Simulation summary

compound; symmetry; case; functional; remark; equilibrium E_a for Ni-vacancy-assisted diffusion from the ground-state site, Ni-rich [eV]; equilibrium activation energy for diffusion by the Al vacancy mechanism, relative to its most stable site (Ni-rich limit) [eV]; equilibrium activation energy for diffusion by the Ni vacancy mechanism, relative to its most stable site (Al-rich limit) [eV]; equilibrium E_a for Al-vacancy-assisted diffusion from the ground-state site, Al-rich [eV]
trigonal Al₃Ni₂; P3̄m1, trigonal; Li impurity, rich limits set by the pure elements or spontaneous vacancies, ignoring other compounds; RPBE on r²SCAN geometries; "the same calculation in r2SCAN missed its lab check; this route is in doubt"; 5.44; 2.47; 2.68; 4.68